r²SCAN predicts that tetragonal YSc3Ga4 (P4/mmm) has a colour CIELAB (L*) of 81, a colour CIELAB (a*) of 0.00, a colour CIELAB (b*) of -1 and a colour CIELAB (C*) of 1.

r²SCAN predicts that tetragonal BaPt2Al9 (I4_1/amd) has a colour CIELAB (L*) of 83, a colour CIELAB (a*) of 1, a colour CIELAB (b*) of -1 and a colour CIELAB (C*) of 1.

r2SCAN+rVV10 gives rhombohedral InSbS2 (R-3m) a colour CIELAB (L*) of 72, a colour CIELAB (a*) of -4, a colour CIELAB (b*) of 6 and a colour CIELAB (C*) of 7.

r²SCAN gives tetragonal RhPt3 (P4/mmm) a colour CIELAB (L*) of 90, a colour CIELAB (a*) of 0.00, a colour CIELAB (b*) of 3 and a colour CIELAB (C*) of 3.

r2SCAN+rVV10 gives monoclinic Mg2In5Bi5 (C2/m) a colour CIELAB (L*) of 87, a colour CIELAB (a*) of 0.00, a colour CIELAB (b*) of 0.00 and a colour CIELAB (C*) of 1.

r²SCAN predicts that CaY2ZrAs4 (P2/m) has a colour CIELAB (L*) of 70, a colour CIELAB (a*) of -2, a colour CIELAB (b*) of 6 and a colour CIELAB (C*) of 6.

r²SCAN predicts that UPt3 (P63/mmc) has a colour CIELAB (L*) of 76, a colour CIELAB (a*) of -2, a colour CIELAB (b*) of 1 and a colour CIELAB (C*) of 2.

r²SCAN predicts that tetragonal Rh4PdZn5 (P4/mmm) has a colour CIELAB (L*) of 77, a colour CIELAB (a*) of -1, a colour CIELAB (b*) of -1 and a colour CIELAB (C*) of 1.

r²SCAN gives SrRu2Ge2 (I4/mmm) a colour CIELAB (L*) of 70, a colour CIELAB (a*) of -2, a colour CIELAB (b*) of 1 and a colour CIELAB (C*) of 2.

r²SCAN gives monoclinic SrIrZn3 (C2/m) a colour CIELAB (L*) of 77, a colour CIELAB (a*) of 0.00, a colour CIELAB (b*) of 4 and a colour CIELAB (C*) of 4.

r²SCAN gives tetragonal YCu2GaSi (I4mm) a colour CIELAB (L*) of 75, a colour CIELAB (a*) of 2, a colour CIELAB (b*) of 5 and a colour CIELAB (C*) of 5.

r²SCAN gives HfZr5P6 (C2/m) a colour CIELAB (L*) of 67, a colour CIELAB (a*) of 2, a colour CIELAB (b*) of -4 and a colour CIELAB (C*) of 4.

r²SCAN predicts that tetragonal BaY4Ag5 (P4/mmm) has a colour CIELAB (L*) of 67, a colour CIELAB (a*) of 6, a colour CIELAB (b*) of -2 and a colour CIELAB (C*) of 6.

r²SCAN gives tetragonal Sc2MgCu (P4/mmm) a colour CIELAB (L*) of 80, a colour CIELAB (a*) of -3, a colour CIELAB (b*) of 11 and a colour CIELAB (C*) of 11.

r²SCAN gives orthorhombic Ca3Pd4Si4 (Immm) a colour CIELAB (L*) of 80, a colour CIELAB (a*) of -2, a colour CIELAB (b*) of 5 and a colour CIELAB (C*) of 5.

r2SCAN+U+rVV10 predicts that tetragonal K3Cu2Br7 (I4/mmm) has a colour CIELAB (L*) of 29, a colour CIELAB (a*) of 9, a colour CIELAB (b*) of 23 and a colour CIELAB (C*) of 24.

r2SCAN+rVV10 gives SrCuBi2 (I4/mmm) a colour CIELAB (L*) of 66, a colour CIELAB (a*) of 23, a colour CIELAB (b*) of -1 and a colour CIELAB (C*) of 23.

r²SCAN gives monoclinic Sc2Pd2Ga3Ge (Cm) a colour CIELAB (L*) of 78, a colour CIELAB (a*) of 1, a colour CIELAB (b*) of 2 and a colour CIELAB (C*) of 2.

r²SCAN predicts that tetragonal YNi2As2 (I4/mmm) has a colour CIELAB (L*) of 76, a colour CIELAB (a*) of -2, a colour CIELAB (b*) of 8 and a colour CIELAB (C*) of 8.

r²SCAN predicts that orthorhombic SrNiZn2Ga (Imm2) has a colour CIELAB (L*) of 81, a colour CIELAB (a*) of 0.00, a colour CIELAB (b*) of 6 and a colour CIELAB (C*) of 6.

r²SCAN gives tetragonal Y5AuZn2 (I4/mcm) a colour CIELAB (L*) of 81, a colour CIELAB (a*) of 1, a colour CIELAB (b*) of 8 and a colour CIELAB (C*) of 8.

r²SCAN predicts that tetragonal Zr2Fe2Rh2GaAl (P-4m2) has a colour CIELAB (L*) of 73, a colour CIELAB (a*) of 0.00, a colour CIELAB (b*) of -3 and a colour CIELAB (C*) of 3.

r2SCAN+rVV10 gives monoclinic CsCuPaS4 (P2_1/m) a colour CIELAB (L*) of 67, a colour CIELAB (a*) of -6, a colour CIELAB (b*) of 13 and a colour CIELAB (C*) of 14.

r²SCAN predicts that tetragonal SrNiRhSb2 (P4/nmm) has a colour CIELAB (L*) of 72, a colour CIELAB (a*) of 2, a colour CIELAB (b*) of 16 and a colour CIELAB (C*) of 16.